First-principles data

amorphous SiO2 with 4.1 OH per nm², reaction O-H* + RuO4 → O-RuO3(OH)* at a full inhibitor layer of methanesulfonic acid (bound by MeSO3H + OH* → CH3SO3* + H2O; 3.4 per nm²), 1.45 nm² cell, gas at 10 Pa by transition-state theory on HSE06-D3(BJ)//r²SCAN+rVV10 (remark: not checked against measurements; one patch of a glass that a learned potential made; the product can fall back, so it assumes a further step that takes 1 s; the slab has a lower form; with estimated vibrations) → log10 of net reaction events per site per second at 150 °C, disregarding competing reactions -32.3, log10 of net reaction events per site per second at 250 °C, disregarding competing reactions -28.4, log10 of net reaction events per site per second at 350 °C, disregarding competing reactions -25.8